Calculated properties

| Crystal | Symmetry | System | Method | Remark | Result |
|---|---|---|---|---|---|
| NbTi2HfN4 | Pmm2 | at 1.5 GPa | DFT (PBEsol) | - | density of states within about 0.2 eV of the Fermi level 0.380 states/eV per atom |
| face-centered cubic Th | - | I4/mmm starting geometry | r2SCAN+rVV10 | - | density of states within about 0.2 eV of the Fermi level 1.145 states/eV per atom; mean Fermi velocity 7.150 10⁵ m/s |
| PtCo2Si6 | Immm | - | revPBE | - | density of states within about 0.2 eV of the Fermi level 0.295 states/eV per atom |
| PbHg4SiP4 | Amm2 | at 2 GPa | DFT (PBEsol) | doubtful | density of states within about 0.2 eV of the Fermi level 0.258 states/eV per atom |
| Ni3Pd | Pmmm | - | DFT (PBEsol) | - | density of states within about 0.2 eV of the Fermi level 1.643 states/eV per atom; mean Fermi velocity 2.221 10⁵ m/s; spin polarisation near the Fermi level -80.49 %; largest spin moment on one atom 0.724 μB |
| cubic double perovskite ReCrSr2O6 | - | - | DFT (PBE) | doubtful | density of states within about 0.2 eV of the Fermi level 0.524 states/eV per atom |
| Be | P42/mnm | - | AM05 | - | density of states within about 0.2 eV of the Fermi level 0.079 states/eV per atom |
| Zn2ScAu | Fm-3m | with the lattice vectors of AuAgZn2 | r2SCAN meta-GGA | - | density of states within about 0.2 eV of the Fermi level 0.277 states/eV per atom; mean Fermi velocity 6.947 10⁵ m/s |
| In3NiPd | P3m1 | uniaxial strain ∥ [11-20]: +0.75% | DFT (PBE) | - | density of states within about 0.2 eV of the Fermi level 0.332 states/eV per atom; energy relative to the unstrained cell 0.346 meV/atom; uniaxial stress, positive in tension 0.701 GPa |
| NbMoS2Se2 | P-6m2 | - | DFT-LDA | - | density of states within about 0.2 eV of the Fermi level 0.480 states/eV per atom |
| ScGe2GaTe5 | P3m1 | - | WC | - | density of states within about 0.2 eV of the Fermi level 0.372 states/eV per atom |
| beta′-ZnAu | - | (001) biaxial strain, ε = +1% | DFT (PBEsol) | - | density of states within about 0.2 eV of the Fermi level 0.236 states/eV per atom; mean Fermi velocity 14.58 10⁵ m/s; energy relative to the unstrained cell -1.094 meV/atom; mean in-plane stress, positive in tension -0.130 GPa |
| Ni2CoFe3 | C2/m | +2% [001] uniaxial strain, lateral dimensions fixed | DFT (PBE) | - | density of states within about 0.2 eV of the Fermi level 0.908 states/eV per atom; spin polarisation near the Fermi level -62.76 %; largest spin moment on one atom 2.653 μB; uniaxial stress, positive in tension 5.984 GPa |
| Al6Cu2Pt | I4/mmm | at 3 GPa | PW91 | - | density of states within about 0.2 eV of the Fermi level 0.300 states/eV per atom |
| TiB | Pnma | - | r2SCAN meta-GGA | - | density of states within about 0.2 eV of the Fermi level 0.447 states/eV per atom |
| Cu2CdMgO4 | Pm | +1.2% shear, axes [010] and [100] | r2SCAN meta-GGA | - | density of states within about 0.2 eV of the Fermi level 0.316 states/eV per atom; spin polarisation near the Fermi level -99.81 %; largest spin moment on one atom 0.683 μB |
| NbTi3ZrN5 | I4mm | - | rev-vdW-DF2 | - | density of states within about 0.2 eV of the Fermi level 0.386 states/eV per atom |
| Bi2AlRuO6 | R3 | - | rSCAN | - | density of states within about 0.2 eV of the Fermi level 0.408 states/eV per atom; spin polarisation near the Fermi level -99.93 %; largest spin moment on one atom 0.748 μB |
| MoAsBr | P-6m2 | - | PBE+D3(BJ) | - | density of states within about 0.2 eV of the Fermi level 0.910 states/eV per atom |
| NbZrHfN3 | P3m1 | uniaxial strain ∥ [0001]: +4.5% | PW91 | - | density of states within about 0.2 eV of the Fermi level 0.358 states/eV per atom; uniaxial stress, positive in tension 13.03 GPa |
| NbVS4 | - | freestanding sheet | DFT (PBE) | - | density of states within about 0.2 eV of the Fermi level 0.428 states/eV per atom; spin polarisation near the Fermi level -28.66 %; largest spin moment on one atom 1.015 μB |
| NiPd2RuSi4 | Pm | - | LDA (VWN) | - | density of states within about 0.2 eV of the Fermi level 0.264 states/eV per atom |
| NiCo4Hf5 | P4/mmm | (001) biaxial strain, ε = +3% | DFT (PBEsol) | - | density of states within about 0.2 eV of the Fermi level 1.037 states/eV per atom; largest spin moment on one atom 0.000 μB; mean in-plane stress, positive in tension 7.347 GPa |
| MoHfTiSi6 | P2 | - | WC | - | density of states within about 0.2 eV of the Fermi level 0.266 states/eV per atom |